{"compound": "hydroxyl-terminated wurtzite ZnO(0001) with bridging OH at a surface density of 5.6 nm⁻²", "system": "surface Zn atom (bonded to 4 O, and to F of the adsorbate; 1.1 Å below the adsorbate-free surface's top heavy atom) beside reacted ClF3 (split into ClF2 (on O and Zn) and F (on Zn)), adsorbate coverage of 0.92 per nm²", "method": "HSE06 ΔSCF on r2SCAN+rVV10 geometries", "remark": "its lab check passed, but had no case like this; the slab has an unscreened polarization field; the slab's own field lowers the top's lines by roughly 0.2 eV against the substrate's; other products may be lower", "E_B(Zn 2p3/2) − E_B(substrate Zn 2p3/2) [eV]": 0.27}